compound  symmetry  system  theory  remark  result
Sr2MgWO6  Fm-3m  at 2 GPa  DFT-LDA  doubtful  electron band mass 1.05 m₀
ordered Hf0.5Zr0.5O2  P-4m2  +0.8% equibiaxial strain in (001)  PET-OMat-S (machine-learned potential)  -  mean atomic volume 11.5 A^3/atom
AlHf6SiC4  P-6m2  -  PET-MAD-S 1.6 (machine-learned potential)  without LO-TO splitting  top zone-centre optical mode 611 cm^-1
TaMnCoAl  F-43m  +1.5% uniaxial strain along [110]  PW91  -  mean atomic volume 13.2 A^3/atom
BiNiPbO5  C2/m  -  r²SCAN  -  magnetic moment per atom 0.26 μ_B/atom
Ru2CoSn  Fm-3m  -  GGA-PBE  -  density of electronic states g(E) within roughly 0.4 eV on either side of the Fermi level 1.332 states/eV per atom; electron spin polarization in an energy window around E_F -21.73 %; largest local spin magnetic moment μ_spin 1.837 μ_B
PbSiAs2  -  2D sheet  GGA-PBEsol  doubtful  E_vac − E_VBM 3.91 eV
Cd5Se4Te  I-4m2  -  Stillinger-Weber (force field)  -  C44 32.53 GPa; polycrystalline Poisson's ratio ν (Hill average) 0.268; aggregate compressional wave velocity V_P 3.885 km s⁻¹; isotropic aggregate V_S 2.189 km s⁻¹; θ_D from the mean sound velocity 236.3 K
ordered In0.25Ga0.75Se0.5S0.5  P3m1  +1% [11-20] uniaxial strain  PBE+D3(BJ)  -  electron band mass 0.14 m₀
ordered PtPdGe0.5Si1.5  Pm  +3% [001] uniaxial strain  r²SCAN  -  largest Pt–ligand distance in the first coordination shell 3.019 Å; strain averaged over the two transverse directions -1.010 %
MnS  P63/mmc  -0.8% [11-20] uniaxial strain  GGA-PBE  -  computed bandgap 0.00 eV
ZrSSe  -  2D sheet, in the PtSSe lattice  GGA-PBE  doubtful  E_vac − E_VBM 5.76 eV